Computed values

With r2SCAN, we obtain for SrCuZnAl in R3m a field gradient Vzz (Al) of 2.62 ×10²¹ V/m², a field gradient's asymmetry (Al) of 0.00, a quadrupole coupling size (Al) of 9.29 MHz and a highest NQR line (Al) of 2.79 MHz.